Calculations on TiAl3-type TaPd3 with rev-vdW-DF2 yield a net spin moment of 0.00 μB per atom.

With r²SCAN, we obtain for cubic Laves phase ZrCo2 a lattice parameter a of 6.945 Å. When it is measured, a = 6.953 Å (C15).